Computed values

crystal	symmetry	case	theory	remark	result	measured
W2MoSi2	P4/mbm	-	LDA	doubtful	density of states N(E) averaged over approximately E_F ± 0.2 eV 0.502 states/eV per atom	-
Sn3HfSSe7	Cm	+1% axial strain in the [010] direction	r2SCAN+rVV10	-	unit-cell edge length a 25.45 angstrom; b 3.821 angstrom; lattice constant c 6.599 angstrom; mass per unit volume 5.963 g/cm³; mean nearest-neighbour (NN) spacing 2.670 angstrom; minimum distance from Sn to its nearest neighbors 2.679 angstrom	-
Zn2TiO4 (zinc orthotitanate)	P4322	-0.75% isotropic strain within the (001) plane	HSE06	-	calculated lowest direct bandgap 4.178 eV; strain energy 0.900 meV/atom; avg. in-plane stress (+ = tension) -1.558 GPa	unstrained Zn2TiO4 (cubic inverse spinel, Fd-3m): optical gap = 3.44 eV (direct Tauc plot, phase assigned within multiphase powder, diffuse reflectance Tauc plot)
ordered SnTe0.25S1.75	R3m	-	rev-vdW-DF2	-	formation enthalpy -0.19 eV/atom	-